## free-standing (111) slab of polar orthorhombic (Pca21) HfO2 with 6 cation layers, polar c axis, 1 OH⁻ and 1 H⁺ on the positive and negative faces respectively, doping 2 Gd_Hf and 1 O vacancy per 45 Å², dopants at the negative-face surface cation layer
r²SCAN on r²SCAN+rVV10 geometries results
remark: the same calculation in r2SCAN+rVV10 missed its lab check; includes a lasting rearrangement of the host; the doped film is only metastable with the dopants in the middle
segregation energy from the film's middle (negative if favorable): -0.811 eV per Gd

## Al3Ni (Pnma), interstitial O complexed with an Al-site vacancy, Al vacancy at Wyckoff 8d
RPBE results
remark: not checked against measurements; a lower pair with a displaced host atom isn't counted; only metastable, as the same atoms are lower as a pair
formation energy relative to that of O's most stable site (extreme Al-rich limit, where a native defect costs no energy): 2.34 eV
formation energy relative to that of O's most stable site (extreme Ni-rich limit, where a native defect costs no energy): 1.00 eV
formation energy relative to that of O's most stable site (chemical potentials midway between their two extremes): 1.28 eV

## adsorbed HCOO on Rh(211) with preadsorbed CO at 9.4 per nm², lateral cell area: 1.07 nm²
rev-vdW-DF2 results
net Bader charge on the adsorbate: -0.45 e
work function change on adsorption: -0.27 eV
highest harmonic wavenumber of the adsorbate: 2972 cm-1

## amorphous oxide of In and Zn in the atomic ratio 1:2, H atom (neighbours Zn at 1.63 Å (which has 3 O), Zn at 1.70 Å (3 O); nearest O at 2.48 and 2.68 Å) at an O vacancy holding one H (charge -1; as H on metal; the missing O was bonded to 5 Zn; nearest metals Zn at 1.8 Å, Zn at 1.9 Å, Zn at 2.1 Å, Zn at 2.2 Å and Zn at 2.3 Å)
HSE06 on r²SCAN geometries results
remark: such values missed their lab check, which had only other elements; a learned potential made the glass; it may ionize in a larger cell; metals trap two of the electrons, and in HSE06 such forms are almost never as stable as charge +1
quadrupole coupling C_Q of ²H: 0.062 MHz
field-gradient asymmetry η: 0.61

## tetragonal (P42/nmc) ZrO2 with Ta on 6.25% of the cation sites and N on 3.12% of the anion sites, stress-free, one quasi-random Zr30Ta2O62N2 cell
PBEsol results
remark: the same calculation in r2SCAN+rVV10 missed its lab check
energy relative to the polar Pca21 phase: 30.2 meV per formula unit

## amorphous oxide of In and Ga in the atomic ratio 3:1, In atom (bonded to 5 O at 2.05 to 2.46 Å), pristine structure from quench run 6
LAK on r²SCAN geometries results
remark: such values missed their lab check, which had only other elements; a learned potential made the glass; the sign means little, as η is near 1
quadrupole coupling C_Q of ¹¹⁵In: -96 MHz

## rock-salt MgO with 6 Be for Mg in 16 formula units, lowest arrangement found, stress-free, space group P1, pseudocubic axes a ≤ b ≤ c, single domain at 0 K and fixed strain
r²SCAN+rVV10 with PBEsol's Born charges and ε∞ results
remark: this method missed its lab check; the rock-salt cell is probably only metastable; the rock-salt cell is far from its ideal form; r2SCAN+rVV10 misses the rise in permittivity seen in real (Be,Mg)O films
highest principal static permittivity: 22.0

## monoclinic ZrO2, Cl on the O site complexed with interstitial F, charge +1, spin 1/2, on the O site with 3 Zr at a mean 2.09 Å, about C1 symmetry, nucleus: Zr with 7 O at 2.04 to 2.36 Å and 1 Cl at 2.92 Å, 2.18 Å from the atom with the most spin
r²SCAN on HSE06 geometries results
remark: this charge is never the stable one; the isotropic part lacks core polarization; in a test radical the isotropic part was over 25% off the all-electron value
axial ⁹¹Zr hyperfine coupling b (A∥ = a + 2b): 0.49 MHz

## isolated slab with 6 metal-atom layers built from bulk P21/c Hf0.5Zr0.5O2 in the (001) orientation, Hf and Zr in alternate planes, 2×1 cell, bare, doped with 1 La for Hf and 1 F for O per 53 Å² cell, dopants in the second cation layer at the face with the lower vacuum level before doping
LDA on r²SCAN+rVV10 geometries results
remark: not checked against measurements
solution energy (taking up hexagonal La2O3 and HF and giving off monoclinic HfO2 and H2O): -1.146 eV per La
change on doping in the vacuum-level step (face with the higher vacuum level before doping minus face with the lower vacuum level before doping): -0.53 eV

## dissociation of adsorbed SiH(CH3)3 into adsorbed Si(CH3)3 and H on Si-precovered Mo(110) (10.7 Si atoms per nm²), lateral cell area: 1.12 nm²
harmonic transition-state theory on RPBE//rev-vdW-DF2 results
remark: may be too fast, as any rise to the separated fragments isn't counted; the reactant is unbound in this method, so this means little
log10 of the forward rate constant in s⁻¹ (200 °C): 9.7
log10 of the forward rate constant in s⁻¹ (300 °C): 10.1
log10 of the forward rate constant in s⁻¹ (400 °C): 10.4

## RhAl (Pm-3m), Li on the Rh site
RPBE on r²SCAN geometries results
remark: not checked against measurements
solution energy (against bulk Li and bulk Rh): 1.61 eV

## clean, distorted cubic TaN(100) surface, C atom (bonded to 2 O, and to N and 2 Ta of the surface) of intact adsorbed CO2, surface concentration Γ = 0.65 nm⁻²
PBEsol ΔSCF on r²SCAN+rVV10 geometries results
remark: its lab check passed, but had no case like this; the thin slab distorts; the surface is metastable, as it has a lower form; the slab is probably too thin, so it may be 0.4 eV off; a bond of the surface opens
core-level C 1s binding energy (from the Fermi level, calibrated to one measured line): 287.07 eV

## gas-phase ligand-exchange reaction AlH(CH3)Cl + SiH4 → AlH2Cl + SiH3CH3
transition-state theory with Eckart tunneling on ωB97M-V//ωB97X-D3(BJ) results
remark: not checked against measurements
log10 of the rate constant in cm³ molecule⁻¹ s⁻¹ (100 °C, high-pressure limit): -28.9
log10 of the rate constant in cm³ molecule⁻¹ s⁻¹ (200 °C, high-pressure limit): -25.7
log10 of the rate constant in cm³ molecule⁻¹ s⁻¹ (300 °C, high-pressure limit): -23.6
log10 of the rate constant in cm³ molecule⁻¹ s⁻¹ (400 °C, high-pressure limit): -22.1

## α-GaN, Pb on the Ga site, charge 0, spin 1/2, about C3v symmetry, nucleus: Ga with 4 N at 1.93 to 1.95 Å, 6.78 Å from the atom with the most spin, mean of 6 alike
r²SCAN on HSE06 geometries results
quadrupole coupling eQVzz/h of ⁶⁹Ga: 3.80 MHz
net spin on the atom (in its Voronoi cell): 0.001 electrons

## α-Al2O3 (R-3c), Y on the Al site complexed with an Al-site vacancy, minimum-energy configuration at every charge state
HSE06 results
remark: not checked against measurements
change in formation energy at a hydrostatic volume change of -1.5% (charge -3, Fermi level at the valence band top): 481 meV
change in formation energy at a hydrostatic volume change of +1.5% (charge -3, Fermi level at the valence band top): -490 meV
change in formation energy at -2% biaxial strain in the (001) plane (charge -3, Fermi level at the valence band top): 566 meV
change in formation energy at +2% biaxial strain in the (001) plane (charge -3, Fermi level at the valence band top): -1339 meV
change in formation energy at -1% strain under uniaxial stress along [100] in the most favourable orientation (charge -3, Fermi level at the valence band top): 39 meV
change in formation energy at +1% strain under uniaxial stress along [100] in the most favourable orientation (charge -3, Fermi level at the valence band top): -274 meV

## cubic Y2O3 (Ia-3), Al on Y's site, charge -1, spin 1/2, on the Y site with 6 O at a mean 2.28 Å, about C1 symmetry, nucleus: O with 4 Y at 2.21 to 2.28 Å, 4.14 Å from the atom with the most spin
DD-PBE0 on HSE06 geometries results
isotropic ¹⁷O hyperfine coupling a: -15.3 MHz
axial ¹⁷O hyperfine coupling b (A∥ = a + 2b): -3.06 MHz
net spin on the atom (in its Voronoi cell): 0.064 electrons

## amorphous In-Ga-Zn oxide (In:Ga:Zn = 3:1:1), O atom (bonded to 3 In and 1 Zn; 2.50 Å from the defect) at an O vacancy (charge 0; the missing O was bonded to 2 In and 2 Zn; nearest metals Zn at 1.6 Å, Zn at 1.8 Å, In at 1.8 Å, In at 2.5 Å and Zn at 3.7 Å)
LAK on r²SCAN geometries results
remark: such values missed their lab check; a learned potential made the glass
quadrupole coupling C_Q of ¹⁷O: -2.18 MHz

## interstitial O near the interface of amorphous HfO2 on amorphous Al2O3, 1.9 Å into the amorphous Al2O3 from interface 1, bonded to 1 Al + 2 Hf at charge +2, bonded to 2 Al + 1 Hf at charge -2, Fermi level at the VBM of amorphous HfO2, against O2 molecules
r²SCAN results
remark: one site in one model; the defect moves or rebonds away from this site; its depth differs with its charge; not checked against measurements
formation energy (charge -1): 2.32 eV

## amorphous In2O3, In atom (bonded to 6 O; 3.95 Å from the defect) at an O vacancy holding two H (charge 0; as two H on metals; the missing O was bonded to 4 In; nearest metals In at 2.1 Å, In at 2.2 Å, In at 2.4 Å, In at 2.9 Å and In at 3.9 Å)
HSE06 on r²SCAN geometries results
remark: such values missed their lab check, which had only other elements; a learned potential made the glass
quadrupole coupling C_Q of ¹¹⁵In: -161 MHz

## amorphous In-Ga-Zn oxide (In:Ga:Zn = 2:3:1), 12 Zn atoms, defect-free, quenched sample 5
r²SCAN with semicore states results
remark: such values missed their lab check; a learned potential made the glass
mean size of the quadrupole coupling C_Q of ⁶⁷Zn (over all): 21.9 MHz
mean size of the quadrupole coupling C_Q of ⁶⁷Zn (over the 8 bonded to 4 O): 24.4 MHz
mean size of the quadrupole coupling C_Q of ⁶⁷Zn (over the 4 bonded to 5 O): 16.8 MHz

## amorphous 4:1:1 indium-gallium-zinc oxide, O atom (bonded to 4 In; to 3 In without the defect; 3.28 Å from the defect) at an O vacancy (charge 0; the missing O was bonded to 4 In; nearest metals In at 1.8 Å, In at 2.1 Å, In at 2.2 Å, In at 2.8 Å and In at 3.5 Å)
r²SCAN results
remark: not checked against measurements; a learned potential made the glass; includes a lasting rearrangement of the glass; with the core hole its sign may differ
initial-state O 1s binding-energy shift (relative to its element's mean in the defect-free film): -0.10 eV
initial-state O 1s binding-energy shift (relative to the same atom without the defect): 0.02 eV

## Si–Br bond scission by OH⁻(aq) in the Si(SiH3)3–Br cluster representing a halogen-etched Si surface, with 2 extra water molecules treated explicitly, 1 mol L⁻¹ etchant, direct pathway involving no adduct
ωB97M-V/SMD//B3LYP-D4 results
remark: this method missed its lab check; no saddle was found, so a constrained structure stands in for it
electronic energy of the transition state relative to the separated reactants (Si-O forms and Si-Br breaks): -26.8 kJ/mol

## α-cristobalite SiO2(101) with 4.9 single silanols per nm², band of the O-H stretch of weakly hydrogen-bonded OH bonded to Si (one mode per cell) at the reacting site before the step O-SiMe3* + SiH(NMe2)3 → O-SiH(NMe2)2* + SiMe3(NMe2) (earlier: SiMe3(NMe2) binds at O-H and loses NMe2 as HNMe2), 1.6 nm² cell
PBEsol results
remark: not checked against measurements
infrared intensity (per cell, field normal to the surface): 16 km/mol

## Ru (P63/mmc), Si-F complex (substitutional Si and off-center substitutional F on two Ru sites), 96-site supercell, pair separation 2.91 Å, lattice-site separation 2.71 Å, 1 common host neighbor, F coordinated by 3 Ru
PBEsol on rescaled r²SCAN geometries results
remark: the same calculation in r2SCAN missed its lab check on indium's pairs in Cu and Ag; may include binding to the vacancy beside F; the interaction reaches far, so further shells and periodic images may matter
binding energy (positive if they attract): 0.329 eV

## beta-Ga2O3 (C2/m), Be on Ga's site next to Hf on Ga's site, charge +1, spin 1/2, on the Ga site with 4 O at a mean 1.84 Å and the Ga site with 6 O at a mean 2.00 Å, about C1 symmetry, nucleus: Ga with 4 O at 1.83 to 1.88 Å, 3.35 Å from the atom with the most spin
HSE06 results
remark: the isotropic part lacks core polarization
principal ⁶⁹Ga hyperfine value (smallest in size): -2.42 MHz
principal ⁶⁹Ga hyperfine value (middle in size): -3.57 MHz
principal ⁶⁹Ga hyperfine value (largest in size): -3.77 MHz

## β-Si3N4(0001) slab with 6.0 NH2 and 6.0 NH surface sites per nm², reaction N-H* + Ta(NtBu)(NMe2)3 → N-Ta(NtBu)(NMe2)2* + HNMe2 (first ligand exchange), lateral cell size 1.50 nm²
HSE06-D3(BJ)//r²SCAN+rVV10 with a ωB97M-V cluster correction results
remark: not checked against measurements
adsorption energy before reaction (negative if bound): -0.96 eV
reaction energy (from the separated reactants to the separated products): -0.85 eV
reaction energy (from the separated reactants to the adsorbed products, before desorption): -0.96 eV
desorption energy of the gaseous product: 0.11 eV

## hydroxylated (001) surface of monoclinic HfO2 with 7.6 bridging OH groups per nm², Cl atom (in AlCl2; bonded to Al) of reacted AlCl3 (split into AlCl2 (on Hf and O) and Cl (on Hf)), surface concentration Γ = 0.95 nm⁻²
PBEsol ΔSCF on r²SCAN+rVV10 geometries results
remark: not checked against measurements; other products may be lower
core-level Cl 2p3/2 binding-energy shift (relative to Cl bonded to Al in gaseous AlCl3): -2.91 eV

## MFM capacitor at V = 0 (film: Pca21 HfO2 (001), both electrodes: Mo (110)), 8 cation planes thick, bcc Mo strained to fit the film, abrupt single-domain model, polarization counted from cubic fluorite, with 1/2 N added for each outermost cation at its top interface, at the top electrode
PBEsol on r²SCAN+rVV10 geometries results
remark: the same calculation in r2SCAN+rVV10 missed its lab check; includes any change in the interface's bonding
change in the electron barrier on polarization switching (pointing away from the electrode minus toward it): 0.07 eV

## HfF4(-111) facet, reaction Hf(C2H5)3* + F* + C2H6(g) → Hf(C2H5)4* + HF(g) at a top Hf atom (originally bonded to 6 F), A = 1.78 nm² per surface cell
HSE06-D3(BJ)//r²SCAN+rVV10 results
remark: not checked against measurements
reaction energy of the ligand's uptake: 2.90 eV

## h-BN (P63/mmc), C on B's site next to interstitial H, at the measured lattice, charge +1, spin 1/2, about C3v symmetry, nucleus: N with 3 B at 1.47 Å, 1.79 Å from the atom with the most spin
r²SCAN on HSE06 geometries results
remark: this charge is never the stable one; in a test radical the isotropic part was over 25% off the all-electron value
isotropic ¹⁴N hyperfine coupling a: 15.9 MHz
axial ¹⁴N hyperfine coupling b (A∥ = a + 2b): 6.27 MHz

## zinc-blende CdTe, Sr on the Cd site, Δμi = 0 for all elements, relative to the elemental phases
r²SCAN+rVV10 with HSE06 band edges results
remark: not checked against measurements
formation energy with Fermi level in mid gap: -1.76 eV
most stable charge with Fermi level in mid gap: 0.00 e

## Nb(110) (clean surface), ordered monolayer of the thiol C18H38S (R-SH → RS* + ½ H2, R = octadecyl)
rev-vdW-DF2 results
remark: this kind of calculation missed its lab check
packing density with the lowest energy per molecule (out of 3.72, 4.34 and 5.21): 4.34 molecules/nm²